Simulation summary

Crystal; Case; Method; Remark; Defect level (0/-2) above E_V of germanium [eV]
near-interface Ge dangling-bond defect in GeO2/Ge(001) (three Ge neighbors) after substitution of Sb for the undercoordinated atom; Ge side of interface 2, d = 1.4 Å; TASK; "one site in one model; an unsure charge correction; the same calculation in HSE06 missed its lab check"; 0.72